First-principles data

r2SCAN with semicore states run on amorphous In-Zn oxide (In:Zn = 1:2), O atom (bonded to 3 In and 2 Zn at 2.06 to 2.44 Å), defect-free, quenched sample 7 (remark: such values missed their lab check; a learned potential made the glass) finished: oxygen-17 quadrupolar coupling C_Q = 1.24 MHz
r2SCAN on HSE06 geometries run on α-quartz silicon(IV) oxide (No. 154), (C(O) + Na(i)) complex, charge 0, spin 1/2, about C1 symmetry, nucleus: Si with 3 O at 1.61 to 1.62 Å and 1 C at 1.82 Å, 1.82 Å from the atom with the most spin finished: local spin population from Voronoi analysis = 0.011 electrons
ωB97M-V/SMD//B3LYP-D4 with no outer waters run on [Ni(C3H4N2)2(OH)(H2O)3]⁺ in aqueous solution, octahedral, triplet, ligand bound by 2 ring N, protonated at ring N ×2; ligand, in any protonation state: pyrazole finished: Ni–ligand Wiberg bond order (ring N donor) = 0.22, WBI(Ni–OH) = 0.24, Ni–Ow Wiberg bond index (min) = 0.13, greatest Ni–Ow Wiberg index among the water ligands = 0.14
ωB97M-V//ωB97X-D3(BJ) run on gaseous Cr(C2H4)(CO)4, name: tetracarbonyl(ethylene)chromium finished: Cr 3d AO contribution to the ionized MO (vertical ionization) = 69 %, O 2p AO contribution to the ionized MO (vertical ionization) = 15 %, C 2p AO contribution to the ionized MO (vertical ionization) = 12 %, r_rms (ionized orbital, vertical ionization) = 1.5 Å
DD-PBE0 on HSE06 geometries run on diamond cubic Si (Fd-3m), S on Si's site next to interstitial H, charge 0, spin 1/2, about C3v symmetry, nucleus: Si with 4 Si at 2.35 to 2.36 Å, 5.88 Å from the atom with the most spin, mean of 3 alike (remark: the cell is far too small for this state) finished: local spin population from Voronoi analysis = 0.004 electrons
HSE06 on r2SCAN geometries run on amorphous Ga-Zn-O with Ga:Zn = 2:1, O atom (bonded to 2 Ga and 1 Zn; 3.27 Å from the defect) at interstitial H (charge -1; as H on metal; nearest metals Zn at 1.6 Å, Zn at 1.7 Å, Zn at 2.8 Å, Ga at 3.0 Å and Zn at 3.1 Å) (remark: such values missed their lab check; a learned potential made the glass; usually not the lowest form at this charge) finished: oxygen-17 quadrupolar coupling C_Q = 5.29 MHz
harmonic transition-state theory on rev-vdW-DF2 run on the reaction SiHCl3* → SiCl3* + H* on Ni/Si-terminated NiSi(111) precovered with 1.9 dmap per nm², 1.54 nm² cell, dmap: 1-dimethylamino-2-propoxide (remark: this method missed its lab check on clean surfaces' barriers; the layer has a lower arrangement that the search missed; the barrier may be too low, as DFT didn't follow the whole path; may be too fast, as any rise to the separated fragments isn't counted) finished: log10(kf/s⁻¹) at 200 °C = 9.7, log10(kf/s⁻¹) at 300 °C = 10.3, log10(kf/s⁻¹) at 400 °C = 10.7, log10 γ (reaction probability per gas-phase collision with the surface, no blocking by the layer, 300 °C) = -2.7
r2SCAN+rVV10//rev-vdW-DF2 run on chd adsorbed on Rh(111) precovered with 9.9 F per nm², 1.01 nm² cell, chd: 1,3-cyclohexadiene (remark: the same calculation in rev-vdW-DF2 missed its lab check on clean surfaces; the slab's lower magnetic state isn't used) finished: surface binding energy of the adsorbate, Eb (negative if bound) = -2.89 eV, adsorption energy relative to that on the clean surface (positive = destabilized) = -0.07 eV
transition-state theory on rev-vdW-DF2//r2SCAN+rVV10 run on β-Si3N4(0001) slab with 6.0 NH2 and 6.0 NH surface sites per nm², reaction N-SiH(NH2)2* + NH3 → N-Si(NH2)3* + H2 (co-reactant's ligand exchange; following N-H* + SiH2Cl2 → N-SiH2Cl* + HCl and then N-SiH2Cl* + NH3 → N-SiH2(NH2)* + HCl and then N-SiH2(NH2)* + NH3 → N-SiH(NH2)2* + H2; the grafted Si is bonded to one NH of the surface), computational cell spanning 1.50 nm^2 (remark: r2SCAN+rVV10 missed its lab check on barriers; a higher saddle may lie on the way) finished: base-10 logarithm of the forward reaction rate (s⁻¹ per vacant site) for the gaseous reactant at 1 Torr and 100 °C = -14.9, base-10 logarithm of the forward reaction rate (s⁻¹ per vacant site) for the gaseous reactant at 1 Torr and 200 °C = -11.4, base-10 logarithm of the forward reaction rate (s⁻¹ per vacant site) for the gaseous reactant at 1 Torr and 300 °C = -9.1, base-10 logarithm of the forward reaction rate (s⁻¹ per vacant site) for the gaseous reactant at 1 Torr and 400 °C = -7.4, lg(k/s⁻¹) for passage over the barrier from the adsorbed state at 100 °C = -9.4, lg(k/s⁻¹) for passage over the barrier from the adsorbed state at 200 °C = -5.1
RPBE on r2SCAN geometries run on an extra Mg atom in amorphous Ti42C17N41, relaxed from the largest voids, mean over sites (remark: not checked against measurements; a learned potential made the glass) finished: insertion energy relative to bulk Mg = -0.41 eV
optB88-vdW//rev-vdW-DF2 run on reaction iPr-amd* → CH3CH(CH3)NC(CH3)N* + CH3CHCH3* on Al/Cu-terminated θ-CuAl2(101), iPr-amd: N,N'-diisopropylacetamidinate (remark: the same calculation in rev-vdW-DF2 missed its lab check) finished: energy barrier for the surface reaction from the adsorbed initial state = 1.52 eV
RPBE//rev-vdW-DF2 run on reaction SiH3N(CH3)2* → SiH2N(CH3)2* + H* on Si-terminated PtSi(011) (axes b < a < c) precovered with 3.8 N(CH3)2 per nm², periodic surface cell of 1.58 square nanometres (remark: the reactant is unbound in this method, so this means little) finished: energy barrier for the surface reaction from the adsorbed initial state = 0.34 eV
DFT-HSE06 run on gallium vacancy in the vicinity of the interface between a pseudomorphic Al0.25Ga0.75N layer and GaN(0001), 1.0 Å into the GaN from interface 1 (Ga-face (0001) GaN against Al0.25Ga0.75N), site bonded to 4 N (remark: one site in one model; this method missed its lab check) finished: 0/-1 trap level above the GaN valence band edge = 1.38 eV, trap depth below the GaN conduction band edge, 0/-1 transition = 1.83 eV, 0/-1 trap level above the Al0.25Ga0.75N valence band edge = 1.60 eV, trap depth below the Al0.25Ga0.75N conduction band edge, 0/-1 transition = 2.11 eV, -1/-2 trap level above the GaN valence band edge = 1.81 eV, trap depth below the GaN conduction band edge, -1/-2 transition = 1.40 eV
r2SCAN+rVV10 run on W(NtBu)2(NMe2)2 adsorbed on bare AlN(10-10), non-dissociative adsorption, θ = 0.59 nm⁻² (remark: at best metastable, as a reacted form is lower in r2SCAN+rVV10) finished: length of the shortest adsorbate-to-surface W-N bond = 2.14 Å, length of the shortest adsorbate-to-surface N-Al bond = 1.92 Å, largest change in W–N bond distance upon adsorption = 0.288 Å, largest change in C–N bond distance upon adsorption = 0.036 Å, largest change in C–H bond distance upon adsorption = 0.010 Å
DD-r2SCAN + one-dimensional multiphonon theory with HSE06 coupling run on HfZrO4 (Pc), F on O's site, on the O site with 1 Hf + 2 Zr neighbours at a mean 2.11 Å, net spin 0 μB at charge +1 and 1 μB at charge 0, in a metastable form at charge +1 (remark: the carrier changes its orbital on the way; from an extrapolated curve; near or past the s-wave limit, so it only shows fast capture; such values missed their lab check badly, and real capture can be far faster) finished: direct multiphonon-emission cross section for conduction-band electron capture at 300 K, q = +1 = 2.5e-13 cm²
harmonic transition-state theory on r2SCAN+rVV10//rev-vdW-DF2 run on Al(CH2CHCH2)I2* → AlI2* + CH2CHCH2* on Al-terminated Ni2Al3(10-11) (remark: the same calculation in rev-vdW-DF2 missed its lab check on barriers; the barrier may be too low, as DFT didn't follow the whole path) finished: log10(kf/s⁻¹) at 200 °C = 4.6, log10(kf/s⁻¹) at 300 °C = 6.0, log10(kf/s⁻¹) at 400 °C = 6.9, base-10 logarithm of the per-site reverse rate constant in s⁻¹ at 300 °C and unit coverages = 6.1, log₁₀ of the surface reaction probability per collision from the gas phase at 300 °C = 0.0
PBE0-D3(BJ)/SMD//B3LYP-D4 run on the aqueous cleavage of the Si-Si bond of Si(OH)3-Si(SiH3)3 (a cluster model of silicon) by HF2⁻, 3 further explicit waters, etchant at 1 mol/L, associative path (remark: this method missed its lab check) finished: Gibbs free energy of the reactant complex relative to the separated reactants at 25 °C = 7.3 kJ mol⁻¹, free energy of the Si–F bond-forming transition state TS1 relative to the isolated reactants at 25 °C = 50.6 kJ mol⁻¹, relative free energy ΔG of the adduct IM1 at 25 °C (separated reactants taken as zero) = 28.0 kJ mol⁻¹, ΔG(TS2, Si–Si cleavage) vs. separated reactants at 25 °C = 37.1 kJ mol⁻¹, Gibbs free energy change at 25 °C from the separated reactants to the second intermediate, with the bond broken and a new group bonded to the central atom = 2.2 kJ mol⁻¹, Gibbs free energy of TS3 (3 H transfers) relative to the separated reactants at 25 °C = 11.5 kJ mol⁻¹
DFT-HSE06 run on interstitial H near the Si(001)/Si4O5N2 interface, 1.3 Å into Si from interface 1, 1 N bond(s) at q = +1, 1 Si bond(s) at q = -1 (remark: one site in one model; its rebonding leaves an atom further out short of a bond; its depth differs with its charge; this method missed its lab check) finished: Hubbard U of the defect level, U_eff, with q = 0 as the middle charge state = -0.92 eV
r2SCAN+rVV10 run on single adsorbed cobalt atom on (111)-oriented silver strained 1.5% in biaxial tension finished: adatom–Ag bond length (shortest) at the most stable site = 2.56 Å, vertical adatom height in the most favourable adsorption site, referenced to the clean surface's outermost atom = 1.86 Å, Bader charge in the most favourable adsorption site = 0.20 e, absolute Hirshfeld spin moment of the adatom at its most stable site = 2.15 Bohr magnetons, hcp-site energy referenced to the fcc site = 0.003 eV
DFT-r2SCAN run on Ga on Si's site near the interface of Si3N4 on the polar faces of Al0.25Ga0.75N, 0.8 Å into the amorphous Si3N4 from interface 2, the N face, (000-1), of Al0.25Ga0.75N against Si3N4, at a site bonded to 4 N (remark: one site in one model; shallow levels aren't counted) finished: charge state stable throughout the band gap of Al0.25Ga0.75N = -1 e
DFT-HSE06 run on interstitial H near the Si(001)/Si2N2O interface, d = 0.8 Å from interface 1 into a-Si2N2O, bonding: 1 Si (q = +1), 1 Si (q = -1) (remark: one site in one model; includes a wider rearrangement of the stack; this method missed its lab check) finished: E − Ev of Si for the vertical +1 → 0 transition = 0.88 eV, E_rel (q: +1 → 0, after the vertical transition) = 0.22 eV, E − Ev of Si for the vertical 0 → +1 transition = 0.45 eV, E_rel (q: 0 → +1, after the vertical transition) = 0.21 eV, mass-weighted distortion ΔQ (+1/0) = 1.5 amu^½ Å
DD-PBE0 on HSE06 geometries run on wurtzite GaN (P63mc), As on N's site next to Zn on Ga's site, charge 0, spin 1/2, about Cs symmetry, nucleus: As with 3 Ga at 2.28 to 2.29 Å and 1 Zn at 2.37 Å, part of the defect and with the most spin (remark: the isotropic part lacks core polarization) finished: ⁷⁵As isotropic hfcc = 71.6 MHz, ⁷⁵As dipolar hyperfine coupling A_dip (A∥ = A_iso + 2A_dip) = 188 MHz
r2SCAN+rVV10 run on hexagonal La2O3(0001) hydroxylated to 10.0 OH/nm², reaction O-H* + O-AlCl2* → (O)2AlCl* + HCl (later ligand exchange; following O-H* + AlCl3 → O-AlCl2* + HCl; the grafted Al is bonded to one O and one OH of the surface), 1.20 nm² simulation cell (remark: this method missed its lab check on barriers; the products lie above the transition state; the saddle covers only part of the step) finished: ΔE‡_overall, largest rise from any state to a subsequent one, desorption step included = 2.22 eV
r2SCAN with HSE06 band edges run on Pb2ZrTiO6 (lead zirconate titanate 50/50) (No. 160), Re(Zr) defect (remark: spin-orbit coupling matters here, and is left out; less sure for a partly filled d or f shell; a charge may not be stable; the host's gap is unsure) finished: (0/1−) defect level above the top of the valence band = 3.23 eV, (0/1−) defect level below the bottom of the conduction band = 0.65 eV, (1−/2−) defect level above the top of the valence band = 3.25 eV, (1−/2−) defect level below the bottom of the conduction band = 0.63 eV, (2−/3−) defect level above the top of the valence band = 3.33 eV, (2−/3−) defect level below the bottom of the conduction band = 0.54 eV